According to DFT-PBEsol, the (100) surface of AgCu3 (P4/nmm) (4.1 Å film) (remark: doubtful) has an E_vac − E_F of 4.35 eV.
According to DFT-r2SCAN, the (11-20) surface of Ag3Cu2Al2 (R3m, #160) (d_slab = 7.0 Å) has an E_vac − E_F of 4.27 eV.
At the DFT-PBEsol level, a (11-20) slab of Ti6GaN (~12 Å thick, indexed on the ordered crystal's axes, outermost Ti replaced by Sn) shows an E_vac − E_F of 3.83 eV.
According to DFT-PBEsol, the (11-20) surface of PtPdSi4 (R-3m) (4.1 Å film) has an E_vac − E_F of 4.64 eV.
At the WC level, a (100) slab of LaAu2ZnAl (thickness ≈ 8 Å, Ge substituted for the outermost Al) shows an E_vac − E_F of 3.44 eV.
At the DFT-HSE06 level, the (001) surface of PtBiSb (P213) (9.9 Å film) shows an E_vac − E_F of 4.56 eV.
According to r2SCAN+SOC, the (100) surface of Ru2CuAl3 (P4/nmm, #129) (d_slab = 8.5 Å) has an E_vac − E_F of 4.89 eV.
According to DFT-r2SCAN, the (100) surface of Ni3CuAl2 (Cmmm, #65) (d_slab = 3.5 Å) has an E_vac − E_F of 4.51 eV.
According to MS0, the (100) surface of SrHfPt (P4/nmm, #129) (d_slab = 7.0 Å) has an E_vac − E_F of 3.06 eV.
According to r2SCAN-L, the (10-11) surface of Ta2NbIn2Se6 (R32) (10.1 Å film) has an E_vac − E_F of 4.20 eV.
At the rVV10 level, the (100) surface of LaSc2Rh9 (C2/m, #12) (d_slab = 12.6 Å) shows an E_vac − E_F of 4.65 eV.
At the DFT-r2SCAN level, a (110) slab of HfZrAg2 (thickness ≈ 7 Å, Ti substituted for the outermost Zr) shows an E_vac − E_F of 4.01 eV.
According to DFT (LDA), the (100) surface of CoCu2Al4 (C2/m, #12) (d_slab = 12.5 Å) has an E_vac − E_F of 4.26 eV.
According to optB88-vdW, the (110) surface of TiNb2As (I-4) (14.4 Å film) has an E_vac − E_F of 3.81 eV.
According to DFT-PBEsol, the (001) surface of Sr5Ga2 (C2/c, #15) (d_slab = 4.0 Å) has an E_vac − E_F of 2.57 eV.
At the N12 level, the (311) surface of uranium trisilicide (Pm-3m, #221) (d_slab = 12.0 Å) shows an E_vac − E_F of 3.70 eV.
At the DFT-r2SCAN level, the (11-20) surface of Zr2B (R3m, #160) (d_slab = 6.3 Å) (remark: doubtful: the cells may differ in a second way, such as a distortion that only some of them made, so their differences needn't come from the stated change) shows an E_vac − E_F of 3.18 eV.
At the DFT-HSE06 level, the (10-11) surface of Ta2Nb5Co6 (R-3m, #166) (d_slab = 8.4 Å) shows an E_vac − E_F of 4.20 eV.
According to BEEF-vdW, the (100) surface of Ir3Co (Imm2) (4.0 Å film) has an E_vac − E_F of 5.09 eV.
At the r2SCAN+SOC level, the (10-10) surface of HfMo2N3 (P6_322, #182) (d_slab = 13.0 Å) (remark: doubtful: the differences between the cells may be largely numerical noise or rounding) shows an E_vac − E_F of 3.40 eV.
At the rev-vdW-DF2 level, the (100) surface of SrCuGaN (P4/nmm) (3.7 Å film) shows an E_vac − E_F of 2.53 eV.
According to DFT-HSE06, the (11-20) surface of BaCaCu2Si2 (P-3m1, #164) (d_slab = 4.1 Å) (remark: doubtful) has an E_vac − E_F of 3.04 eV.
At the vdW-DF3-opt1 level, the (10-10) surface of LaPd2Ga (P63/mmc) (11.4 Å film) shows an E_vac − E_F of 3.67 eV.
According to DFT-PBEsol, the (100) surface of Cr5NiS8 (P-1, #2) (d_slab = 10.1 Å) (remark: not the ground state) has an E_vac − E_F of 5.09 eV.